DFT results

non-crystalline Ga-Zn oxide of metal composition Ga:Zn = 1:5, O atom (bonded to 1 Ga and 3 Zn; 2.80 Å from the defect) at an O vacancy (charge +2; the missing O was bonded to 1 Ga and 3 Zn; nearest metals Zn at 2.1 Å, Zn at 2.2 Å, Zn at 2.3 Å, Ga at 2.4 Å and Zn at 3.5 Å) by LAK on r2SCAN geometries (remark: such values missed their lab check; a learned potential made the glass; includes a lasting rearrangement of the glass; the sign means little, as η is near 1) → ¹⁷O NMR quadrupolar coupling parameter C_Q -3.27 MHz